Computed values

m-ZrO2(-111) hydroxylated with 4.5 bridging OH nm⁻², reaction O-H* + Hf(NO3)4 → O-Hf(NO3)3* + HNO3, 1.33 nm² surface unit cell, gas-phase pressure of 10 Pa by transition-state theory on HSE06-D3(BJ)//r2SCAN+rVV10 (remark: not checked against measurements) → Arrhenius desorption energy E_des of the gaseous product, T = 250 °C 0.81 eV, log10 of the desorption rate constant of the gaseous product in s⁻¹ at 250 °C 10.6
amorphous Si3N4 with 4.3 NH2 and 4.3 NH per nm², reaction C5H9O2* + H2O → tBuCOOH + OH* at a full inhibitor layer of pivalic acid (bound by tBuCOOH + NH2* → C5H9O2* + NH3; 3.4 per nm²), 1.16 nm² cell, gas at 10 Pa by transition-state theory on ωB97M-V//r2SCAN+rVV10 (remark: r2SCAN+rVV10 missed its lab check on layers' densities and losses; its edge-sharing tetrahedra may be unusually reactive; one patch of a glass that a learned potential made; the slab has a lower form) → Arrhenius desorption energy E_des of the gaseous product, T = 250 °C 0.92 eV, log10 of the desorption rate constant of the gaseous product in s⁻¹ at 250 °C 8.8
amorphous Al2O3 with 7.2 OH per nm², reaction O-H* + Ru(EtCp)2 → O-Ru(EtCp)* + EtCpH (Ru(EtCp)2 = bis(ethylcyclopentadienyl)ruthenium) at a full inhibitor layer of acetylacetone (enol) (bound by Hacac + OH* → C5H7O2* + H2O; 3.6 per nm²), less one molecule per cell,, 1.11 nm² cell, gas at 10 Pa by transition-state theory on ωB97M-V//r2SCAN+rVV10 (remark: not checked against measurements; one patch of a glass that a learned potential made; the separated products may be too high; the slab has a lower form; with estimated vibrations) → Arrhenius desorption energy E_des of the gaseous product, T = 250 °C 0.80 eV, log10 of the desorption rate constant of the gaseous product in s⁻¹ at 250 °C 12.5
a-TiO2 (4.1 OH/nm²), reaction [C2H5O]* + MoO2Cl2 → Cl* + [C2H5O]MoO2Cl at a full inhibitor layer of ethanol (bound by EtOH + OH* → C2H5O* + H2O; 4.1 per nm²), 1.46 nm² surface unit cell, gas-phase pressure of 10 Pa by transition-state theory on r2SCAN+rVV10 (remark: not checked against measurements; in the adsorbed product the ligand only bridges to the surface; one patch of a glass that a learned potential made; with estimated vibrations) → Arrhenius desorption energy E_des of the gaseous product, T = 400 °C 1.05 eV, log10 of the frequency factor for desorption of the gaseous product in s⁻¹ at 400 °C 19.1, log10 of the desorption rate constant of the gaseous product in s⁻¹ at 400 °C 11.2
a-HfO2 (6.7 OH/nm²), reaction O-H* + Hf(OtBu)4 → O-Hf(OtBu)3* + tBuOH (Hf(OtBu)4 = tetrakis(tert-butoxo)hafnium) at a full inhibitor layer of butylphosphonic acid (bound by BuPO3H2 + OH* → PC4H10O3* + H2O; 3.3 per nm²), less one molecule per cell,, 1.19 nm² surface unit cell, gas-phase pressure of 10 Pa by transition-state theory on r2SCAN+rVV10 (remark: not checked against measurements; a surface atom is drawn up, over an unknown barrier; one patch of a glass that a learned potential made; the separated products may be too high; with estimated vibrations) → Arrhenius desorption energy E_des of the gaseous product, T = 250 °C 0.84 eV, log10 of the frequency factor for desorption of the gaseous product in s⁻¹ at 250 °C 19.1, log10 of the desorption rate constant of the gaseous product in s⁻¹ at 250 °C 11.0
a-SiO2 (4.1 OH/nm²), reaction C4H10O3P* + H2O → BuPO3H2 + OH* at a full inhibitor layer of butylphosphonic acid (bound by BuPO3H2 + OH* → PC4H10O3* + H2O; 3.4 per nm²), 1.45 nm² surface unit cell, gas-phase pressure of 10 Pa by transition-state theory on HSE06-D3(BJ)//r2SCAN+rVV10 (remark: r2SCAN+rVV10 missed its lab check on layers' densities and losses; one patch of a glass that a learned potential made; the slab has a lower form) → Arrhenius desorption energy E_des of the gaseous product, T = 250 °C 1.10 eV, log10 of the desorption rate constant of the gaseous product in s⁻¹ at 250 °C 9.1
amorphous Ta2O5 with 4.7 OH per nm², carrying the product of O-H* + Ru(dmbd)(CO)3 → O-Ru(CO)3(dmbd·H)*, reaction Ru(CO)3(dmbd·H)* + H2 → RuH(CO)3* + dmbd·H2, 1.27 nm² cell, gas at 10 Pa by transition-state theory on optB88-vdW//r2SCAN+rVV10 (remark: not checked against measurements; one patch of a glass that a learned potential made; the precursor's own reaction is doubtful; the slab has a lower form) → Arrhenius desorption energy E_des of the gaseous product, T = 250 °C 0.90 eV, log10 of the desorption rate constant of the gaseous product in s⁻¹ at 250 °C 9.5
Cu2O(100) with 5.6 bridging OH per nm² (a model of copper's native oxide), reaction Ru(tmm)(CO)3 → Ru(tmm)(CO)2* + CO (Ru(tmm)(CO)3 = tricarbonyl(trimethylenemethane)ruthenium), 1.43 nm² cell, gas at 10 Pa by transition-state theory on r2SCAN+rVV10 (remark: not checked against measurements) → Arrhenius desorption energy E_des of the gaseous product, T = 250 °C 0.55 eV, log10 of the frequency factor for desorption of the gaseous product in s⁻¹ at 250 °C 15.8, log10 of the desorption rate constant of the gaseous product in s⁻¹ at 250 °C 10.5